Calculated properties

baddeleyite-type hafnium(IV) oxide, Sr incorporated on the Hf sublattice, μ_tot(q = +1) = 1 μB, μ_tot(q = 0) = 0 μB, q = 0 in a metastable atomic configuration by HSE06 + one-dimensional multiphonon theory (remark: the host also self-traps holes; from an extrapolated curve; near or past the s-wave limit, so it only shows fast capture; such values missed their lab check badly, and real capture can be far faster) => direct MPE hole capture cross section at 300 K (initial charge 0) 1.1e-14 cm², direct MPE hole capture cross section at 150 K (initial charge 0) 9.5e-15 cm², direct MPE hole capture cross section at 450 K (initial charge 0) 1.1e-14 cm², nonradiative hole capture coefficient at 300 K, direct multiphonon emission, for a centre initially in charge state 0 7e-08 cm³/s, apparent activation energy E_σ for hole capture at charge 0, from the cross-section near 300 K 0.01 eV
elemental silicon, substitutional Zn impurity neighboring interstitial H, total magnetic moment 1 μB for q = 0 and 0 μB for q = -1 by HSE06 + one-dimensional multiphonon theory (remark: from an extrapolated curve; near or past the s-wave limit, so it only shows fast capture; such values missed their lab check badly, and real capture can be far faster) => direct MPE hole capture cross section at 300 K (initial charge -1) 1.3e-13 cm², direct MPE hole capture cross section at 150 K (initial charge -1) 1.5e-13 cm², direct MPE hole capture cross section at 450 K (initial charge -1) 1.3e-13 cm², nonradiative hole capture coefficient at 300 K, direct multiphonon emission, for a centre initially in charge state -1 2.1e-06 cm³/s, apparent activation energy E_σ for hole capture at charge -1, from the cross-section near 300 K 0.00 eV